indium gallium oxide (amorphous, 2 In per 1 Ga), O atom (bonded to 3 In; 2.56 Å from the defect) at an O vacancy with one H 4.3 Å away (charge -1; as H on metal; the missing O was bonded to 2 In and 1 Ga; the metals nearest to the vacant site are In at 1.8 Å, In at 2.0 Å, In at 2.2 Å, In at 2.3 Å and In at 3.8 Å)
functional: HSE06 on r2SCAN geometries
remark: such values missed their lab check; a learned potential made the glass; it may ionize in a larger cell; metals trap two of the electrons, and in HSE06 such forms are almost never as stable as charge +1
quadrupole coupling C_Q of ¹⁷O: -3.14 MHz

amorphous In-Ga-Zn-O (In:Ga:Zn = 2:1:2), O atom (bonded to 2 In, 1 Ga and 1 Zn; 3.07 Å from the defect) at interstitial H (charge -1; as a hydroxyl; nearest metals In at 2.7 Å, Zn at 2.7 Å, Zn at 2.7 Å, Ga at 2.9 Å and Zn at 3.0 Å)
functional: LAK on r2SCAN geometries
remark: such values missed their lab check; a learned potential made the glass; metals trap two of the electrons, and in HSE06 such forms are almost never as stable as charge +1; includes a lasting rearrangement of the glass; the sign means little, as η is near 1
quadrupole coupling C_Q of ¹⁷O: -3.15 MHz

non-crystalline Ga2O3, O atom (bonded to 3 Ga at 1.85 to 1.93 Å) (the higher in coupling of 2 such), pristine structure from quench run 6
functional: LAK on r2SCAN geometries
remark: such values missed their lab check; a learned potential made the glass
quadrupole coupling C_Q of ¹⁷O: 4.79 MHz

amorphous In-Ga-Zn-O (In:Ga:Zn = 3:1:1), O atom (neighbours Ga at 1.81 Å (which has 4 O), Zn at 1.99 Å (4 O), In at 2.17 Å (5 O); 2.47 Å from the defect) at an O vacancy (charge +2; the missing O was bonded to 2 In, 1 Ga and 1 Zn; nearest metals Zn at 2.3 Å, In at 2.5 Å, In at 2.7 Å, Ga at 2.9 Å and In at 3.1 Å)
functional: HSE06 on r2SCAN geometries
remark: such values missed their lab check; a learned potential made the glass
quadrupole coupling C_Q of ¹⁷O: -4.19 MHz
field-gradient asymmetry η: 0.75

amorphous In-Ga-Zn-O (In:Ga:Zn = 2:1:3), O atom (bonded to 4 Zn; 3.25 Å from the defect) at an O vacancy (charge 0; the missing O was bonded to 1 Ga and 3 Zn; nearest metals Ga at 1.6 Å, Zn at 1.7 Å, Zn at 1.9 Å, Zn at 2.4 Å and Zn at 3.4 Å)
functional: HSE06 on r2SCAN geometries
remark: such values missed their lab check; a learned potential made the glass
quadrupole coupling C_Q of ¹⁷O: 3.68 MHz

amorphous In-Ga-Zn-O (In:Ga:Zn = 1:3:6), O atom (bonded to 1 In, 1 Ga and 2 Zn; 2.49 Å from the defect) at interstitial H (charge -1; as H on metal; nearest metals Zn at 1.7 Å, Ga at 1.9 Å, Ga at 2.8 Å, In at 2.8 Å and Zn at 2.9 Å)
functional: HSE06 on r2SCAN geometries
remark: such values missed their lab check; a learned potential made the glass; usually not the lowest form at this charge
quadrupole coupling C_Q of ¹⁷O: -2.24 MHz

amorphous In-Ga-Zn-O (In:Ga:Zn = 2:3:1), O atom (of a hydroxyl; neighbours Ga at 1.88 Å (which has 4 O), In at 2.15 Å (6 O); H at 0.975 Å; 0.98 Å from the defect) at interstitial H (charge +1; as a hydroxyl; nearest metals Ga at 2.4 Å, Ga at 2.6 Å, In at 2.7 Å, Ga at 2.8 Å and Ga at 3.0 Å)
functional: HSE06 on r2SCAN geometries
remark: such values missed their lab check; a learned potential made the glass; the sign means little, as η is near 1
quadrupole coupling C_Q of ¹⁷O: 6.46 MHz
field-gradient asymmetry η: 0.84

indium gallium oxide (amorphous, 1 In per 1 Ga), O atom (bonded to 1 In and 2 Ga; 3.89 Å from the defect) at interstitial H (charge +1; as a hydroxyl; nearest metals Ga at 2.5 Å, In at 2.6 Å, In at 2.9 Å, Ga at 3.1 Å and Ga at 3.2 Å)
functional: HSE06 on r2SCAN geometries
remark: such values missed their lab check; a learned potential made the glass
quadrupole coupling C_Q of ¹⁷O: 4.81 MHz

amorphous In-Ga-Zn-O (In:Ga:Zn = 1:1:2), O atom (bonded to 1 In and 3 Zn at 1.91 to 2.19 Å), pristine structure from quench run 8
functional: LAK on r2SCAN geometries
remark: such values missed their lab check; a learned potential made the glass
quadrupole coupling C_Q of ¹⁷O: 1.15 MHz

gallium zinc oxide (amorphous, 1 Ga per 5 Zn), O atom (bonded to 4 Zn at 1.96 to 2.03 Å) (the higher in coupling of 2 such), pristine structure from quench run 3
functional: r2SCAN with semicore states
remark: such values missed their lab check; a learned potential made the glass
quadrupole coupling C_Q of ¹⁷O: 2.70 MHz

amorphous In-Ga-Zn oxide (In:Ga:Zn = 3:2:1), O atom (bonded to 1 In, 1 Ga and 1 Zn; 3.81 Å from the defect) at interstitial H (charge -1; as a hydroxyl; nearest metals In at 2.4 Å, Zn at 2.4 Å, In at 2.5 Å, Ga at 2.6 Å and In at 3.1 Å)
functional: LAK on r2SCAN geometries
remark: such values missed their lab check; a learned potential made the glass; metals trap two of the electrons, and in HSE06 such forms are almost never as stable as charge +1
quadrupole coupling C_Q of ¹⁷O: 4.89 MHz

amorphous InGaZnO4 (cooled at 3 K/ps), O atom (bonded to 2 Ga and 1 Zn; 2.56 Å from the defect) at interstitial H (charge +1; as a hydroxyl; nearest metals Ga at 2.3 Å, Ga at 2.6 Å, In at 2.8 Å, Zn at 2.9 Å and In at 3.0 Å)
functional: HSE06 on r2SCAN geometries
remark: such values missed their lab check; a learned potential made the glass; includes a lasting rearrangement of the glass
quadrupole coupling C_Q of ¹⁷O: 4.83 MHz

indium gallium oxide (amorphous, 1 In per 5 Ga), O atom (bonded to 4 Ga; 3.82 Å from the defect) at interstitial H (charge +1; as a hydroxyl; nearest metals Ga at 2.3 Å, Ga at 2.5 Å, In at 2.5 Å, Ga at 2.6 Å and Ga at 3.0 Å)
functional: LAK on r2SCAN geometries
remark: such values missed their lab check; a learned potential made the glass
quadrupole coupling C_Q of ¹⁷O: -2.71 MHz

gallium zinc oxide (amorphous, 1 Ga per 2 Zn), O atom (bonded to 1 Ga and 2 Zn at 1.83 to 1.96 Å) (the lower in coupling of 2 such), pristine structure from quench run 7
functional: r2SCAN with semicore states
remark: such values missed their lab check; a learned potential made the glass; the sign means little, as η is near 1
quadrupole coupling C_Q of ¹⁷O: -3.77 MHz

gallium zinc oxide (amorphous, 2 Ga per 1 Zn), O atom (bonded to 2 Ga and 1 Zn; 3.49 Å from the defect) at interstitial H (charge -1; as H on metal; nearest metals Ga at 1.6 Å, Ga at 2.5 Å, Zn at 2.6 Å, Ga at 2.9 Å and Ga at 3.1 Å)
functional: r2SCAN meta-GGA
remark: such values missed their lab check; a learned potential made the glass; usually not the lowest form at this charge
quadrupole coupling C_Q of ¹⁷O: 5.38 MHz
field-gradient asymmetry η: 0.65

indium gallium oxide (amorphous, 1 In per 2 Ga), O atom (bonded to 1 In and 2 Ga at 1.83 to 2.29 Å), pristine structure from quench run 7
functional: r2SCAN with semicore states
remark: such values missed their lab check; a learned potential made the glass
quadrupole coupling C_Q of ¹⁷O: 6.30 MHz

indium zinc oxide (amorphous, 2 In per 1 Zn), O atom (bonded to 2 In and 1 Zn; 2.95 Å from the defect) at interstitial H (charge -1; as H on metal; nearest metals In at 1.8 Å, In at 1.9 Å, Zn at 2.6 Å, In at 3.2 Å and Zn at 3.5 Å)
functional: r2SCAN meta-GGA
remark: such values missed their lab check; a learned potential made the glass; usually not the lowest form at this charge
quadrupole coupling C_Q of ¹⁷O: 3.56 MHz
field-gradient asymmetry η: 0.59

amorphous In-Ga-Zn oxide (In:Ga:Zn = 1:2:1), O atom (bonded to 1 Ga and 3 Zn at 1.89 to 2.12 Å), defect-free, quenched sample 5
functional: LAK on r2SCAN geometries
remark: such values missed their lab check; a learned potential made the glass
quadrupole coupling C_Q of ¹⁷O: -3.10 MHz

amorphous In-Ga-Zn-O (In:Ga:Zn = 1:1:4), O atom (neighbours Ga at 1.91 Å (which has 4 O), Ga at 1.94 Å (4 O), Zn at 2.04 Å (4 O), In at 2.28 Å (5 O); 3.13 Å from the defect) at an O vacancy holding one H (charge +1; as H on metal; the missing O was bonded to 2 In and 2 Zn; nearest metals In at 1.9 Å, Zn at 2.0 Å, Zn at 2.2 Å, In at 3.0 Å and Ga at 3.0 Å)
functional: r2SCAN meta-GGA
remark: such values missed their lab check; a learned potential made the glass
quadrupole coupling C_Q of ¹⁷O: -2.64 MHz
field-gradient asymmetry η: 0.66

amorphous Ga-Zn oxide (Ga:Zn = 5:1), O atom (bonded to 3 Ga; 3.51 Å from the defect) at interstitial H (charge -1; as H on metal; nearest metals Zn at 1.6 Å, Ga at 1.7 Å, Ga at 3.0 Å, Ga at 3.1 Å and Ga at 3.6 Å)
functional: HSE06 on r2SCAN geometries
remark: such values missed their lab check; a learned potential made the glass; usually not the lowest form at this charge
quadrupole coupling C_Q of ¹⁷O: 6.39 MHz

indium zinc oxide (amorphous, 1 In per 3 Zn), O atom (bonded to 2 In and 2 Zn; 3.21 Å from the defect) at interstitial H (charge -1; as a hydroxyl; nearest metals Zn at 2.4 Å, Zn at 2.4 Å, Zn at 2.7 Å, Zn at 2.8 Å and Zn at 2.9 Å)
functional: r2SCAN meta-GGA
remark: such values missed their lab check; a learned potential made the glass; it may ionize in a larger cell; metals trap two of the electrons, and in HSE06 such forms are almost never as stable as charge +1; includes a lasting rearrangement of the glass
quadrupole coupling C_Q of ¹⁷O: -2.12 MHz
field-gradient asymmetry η: 0.22

amorphous In-Ga-Zn-O (In:Ga:Zn = 5:1:6), O atom (bonded to 2 In and 2 Zn at 2.09 to 2.26 Å), pristine structure from quench run 5
functional: r2SCAN with semicore states
remark: such values missed their lab check; a learned potential made the glass
quadrupole coupling C_Q of ¹⁷O: 4.54 MHz

indium zinc oxide (amorphous, 1 In per 1 Zn), O atom (neighbours In at 2.03 Å (which has 5 O), In at 2.12 Å (5 O), In at 2.20 Å (6 O); 2.98 Å from the defect) at interstitial H (charge -1; as H on metal; nearest metals In at 1.8 Å, Zn at 2.6 Å, In at 3.1 Å, Zn at 3.1 Å and Zn at 3.1 Å)
functional: LAK on r2SCAN geometries
remark: such values missed their lab check; a learned potential made the glass; usually not the lowest form at this charge
quadrupole coupling C_Q of ¹⁷O: 5.16 MHz
field-gradient asymmetry η: 0.56

amorphous In2O3, O atom (bonded to 4 In; to 3 In without the defect; 3.33 Å from the defect) at an O vacancy (charge +2; the missing O was bonded to 3 In; nearest metals In at 2.2 Å, In at 2.3 Å, In at 2.4 Å, In at 3.1 Å and In at 3.2 Å)
functional: r2SCAN meta-GGA
remark: such values missed their lab check; a learned potential made the glass
quadrupole coupling C_Q of ¹⁷O: 2.34 MHz
field-gradient asymmetry η: 0.60

amorphous In-Ga-Zn oxide (In:Ga:Zn = 1:3:2), O atom (bonded to 1 In and 2 Ga; 3.63 Å from the defect) at an O vacancy (charge +2; the missing O was bonded to 1 In, 2 Ga and 1 Zn; nearest metals In at 2.0 Å, Ga at 2.3 Å, Zn at 2.4 Å, Ga at 2.4 Å and In at 2.7 Å)
functional: LAK on r2SCAN geometries
remark: such values missed their lab check; a learned potential made the glass; includes a lasting rearrangement of the glass
quadrupole coupling C_Q of ¹⁷O: 3.88 MHz

amorphous In-Zn oxide (In:Zn = 5:1), O atom (bonded to 4 In; 3.84 Å from the defect) at an O vacancy holding two H (charge 0; as two H on metals; the missing O was bonded to 3 In; nearest metals In at 2.0 Å, In at 2.3 Å, In at 2.5 Å, Zn at 2.9 Å and In at 3.4 Å)
functional: LAK on r2SCAN geometries
remark: such values missed their lab check; a learned potential made the glass
quadrupole coupling C_Q of ¹⁷O: 2.27 MHz

amorphous In-Ga-Zn-O (In:Ga:Zn = 3:1:2), O atom (neighbours Ga at 1.83 Å (which has 4 O), Zn at 1.90 Å (4 O), In at 2.15 Å (5 O); 3.08 Å from the defect) at interstitial H (charge -1; as H on metal; nearest metals Zn at 1.6 Å, Zn at 1.8 Å, Zn at 3.0 Å, Zn at 3.6 Å and Ga at 3.7 Å)
functional: LAK on r2SCAN geometries
remark: such values missed their lab check; a learned potential made the glass; usually not the lowest form at this charge; includes a lasting rearrangement of the glass
quadrupole coupling C_Q of ¹⁷O: 4.95 MHz
field-gradient asymmetry η: 0.64

indium zinc oxide (amorphous, 1 In per 2 Zn), O atom (bonded to 1 In and 3 Zn; 3.37 Å from the defect) at an O vacancy holding two H (charge 0; as two H on metals; the missing O was bonded to 2 In and 2 Zn; nearest metals In at 2.1 Å, Zn at 2.2 Å, Zn at 2.4 Å, In at 2.8 Å and Zn at 3.0 Å)
functional: r2SCAN meta-GGA
remark: such values missed their lab check; a learned potential made the glass; includes a lasting rearrangement of the glass
quadrupole coupling C_Q of ¹⁷O: 3.39 MHz
field-gradient asymmetry η: 0.27

amorphous In-Ga-Zn-O (In:Ga:Zn = 5:1:3), O atom (bonded to 4 In; 2.83 Å from the defect) at interstitial H (charge -1; as a hydroxyl; nearest metals In at 2.5 Å, In at 2.5 Å, Zn at 2.5 Å, In at 2.6 Å and In at 2.7 Å)
functional: HSE06 on r2SCAN geometries
remark: such values missed their lab check; a learned potential made the glass; it may ionize in a larger cell; metals trap two of the electrons, and in HSE06 such forms are almost never as stable as charge +1; includes a lasting rearrangement of the glass; the sign means little, as η is near 1
quadrupole coupling C_Q of ¹⁷O: 1.22 MHz

amorphous In-Ga-Zn-O (In:Ga:Zn = 2:1:1), O atom (bonded to 3 In and 1 Zn; 2.75 Å from the defect) at an O vacancy (charge +2; the missing O was bonded to 2 In and 1 Ga; nearest metals In at 2.0 Å, In at 2.3 Å, Ga at 2.5 Å, In at 3.1 Å and In at 3.4 Å)
functional: r2SCAN meta-GGA
remark: such values missed their lab check; a learned potential made the glass; includes a lasting rearrangement of the glass
quadrupole coupling C_Q of ¹⁷O: -1.69 MHz
field-gradient asymmetry η: 0.78